According to ωB97X-D3(BJ), gaseous CaF⁻ (singlet, anion of: calcium monofluoride) has a Ca-F distance of 2.033 Å.